Hf4C3Cl2 [P-3m1, trigonal] | DFT-r2SCAN | modulus of rigidity 37 GPa | E 92 GPa
Al3Te5 [Pmma, orthorhombic] | DFT-r2SCAN | modulus of rigidity 16 GPa | E 40 GPa
LiCaPbInSe4 [Imma, orthorhombic] | DFT-r2SCAN | modulus of rigidity 28 GPa | E 72 GPa
Sn2GeTe3 [Cmc21, orthorhombic] | r2SCAN+rVV10 | modulus of rigidity 14 GPa | E 36 GPa
Lu2Cu3GaO6 [P63/mcm, hexagonal] | r2SCAN+U | modulus of rigidity 43.3 GPa | E 118 GPa
BeSiS3 [C222] | r2SCAN+rVV10 | modulus of rigidity 47 GPa | E 114 GPa
titanium dioxide-OI [Pbca, orthorhombic] | r2SCAN+U | modulus of rigidity 123 GPa | E 317 GPa [measured: TiO2 (phase not stated): Young's modulus = 283 GPa (298 K, isotropic average from single-crystal elastic constants); TiO2 (rutile, P42/mnm): shear modulus = 112.04 GPa (single crystal, 298 K, Hill average from single-crystal constants, ultrasonic pulse)]
BaCoTeO6 [P312, trigonal] | r2SCAN+U | modulus of rigidity 46 GPa | E 120 GPa